DFT results

Pt3Tl (space group P6_3/mmc), (10-10)-oriented surface | RPBE | adsorption energy of O by RPBE 1.77 eV | adsorption energy of OH by RPBE 0.76 eV | adsorption energy of O less that of OH by RPBE 1.01 eV
K4BeAs2 (space group R-3m) | the study of doping limits (r2SCAN+rVV10, against HSE06's band edges) | p-type doping limit above the valence-band top 0.75 eV | n-type doping limit below the conduction-band bottom -0.83 eV